Simulation summary

Measurements on bulk HfO2 (phase not stated) find a smallest direct gap of 5.9 eV. According to HSE06 hybrid DFT, a (0 0 1)-oriented anatase hafnium oxide surface (5.3 Å film) has a computed lowest direct band-gap energy E_dir of 5.246 eV.
At the HSE06@PBE level, the (100) surface of HgTeWO6 (P-421m) (8.0 Å film) shows a computed lowest direct band-gap energy E_dir of 3.770 eV.